We ran DFT (LDA) on neutral antisite Pd on the Y sublattice in intermetallic Y3PdAl5 [P31m] (27-atom host supercell, chemical potentials taken from the elemental phases) (remark: doubtful: it includes the strain energy of another functional's geometry) and found that its formation energy is 1.97 eV. When intermetallic Pt3Ag2 [C2/m] is calculated with EAM (force field), the V/N is 15.3 A^3/atom. We ran MGGAC on a Ga-for-Fe substitution in SrFe2OS2 [Pmmn] (12.5% Ga doping) (remark: not the ground state) and found that its density of states within about 0.4 eV of the Fermi energy is 0.236 states/eV per atom, its spin polarization around the Fermi energy is -99.99 %, its total magnetic moment per cell is 27 μB and its maximum spin magnetic moment on a single atom is 3.519 μB. We ran TM on intermetallic BaPdZn2 [Cmcm] (remark: doubtful: it includes the strain energy of another functional's geometry) and found that its formation energy from the elements is -0.34 eV per atom. We ran PET-OMAD-S (machine-learned potential) on a neutral Bi vacancy defect (site 2 of 4) in intermetallic Ca4Ag3Bi8 [P-4m2] (30-atom host supercell, chemical potentials taken from the elemental phases) and found that its formation energy is 0.79 eV. We ran DFT-HSE06 on intermetallic Mn2FePtNi8 [Cm] and found that its calculated E_g is 0.00 eV. When a neutral Fe vacancy defect (site 3 of 4) in intermetallic Hf3Fe8Ga [Cm] (36-atom host supercell, chemical potentials taken from the elemental phases) is calculated with DFT-r2SCAN, the formation energy is 2.76 eV. When the (001) facet of TiNiSi-type TiPtGe (15.0 Å thin film) is calculated with DFT-r2SCAN, the surface energy per unit area is 2.05 J m⁻². When the (11-20) surface of BaNiO3 [P63mc] (8.4 Å film) is calculated with DFT-r2SCAN (remark: doubtful), the surface energy per unit area is 1.05 J m⁻². When the (10-10) surface of ScCuGe [P-62m] (5.6 Å film) is calculated with HISS, the density of states within about 0.2 eV of the Fermi energy is 0.251 states/eV per atom. We ran DFT-r2SCAN on a Nb-for-Ti substitution (3-fold site) in Ti2W2C3 (titanium tungsten carbide) [R3m] (on 1 of 8 sublattice sites) and found that its density of states within about 0.4 eV of the Fermi energy is 0.389 states/eV per atom. When intermetallic V2Pd3 [Cmcm] is calculated with DFT-r2SCAN, the length of lattice vector a is 13.58 Å, the b lattice parameter is 4.770 Å, the c-axis length is 4.364 Å, the volumetric mass density is 9.897 g cm⁻³, the mean nearest-neighbour distance is 2.662 Å and the shortest nearest-neighbor distance is 2.660 Å.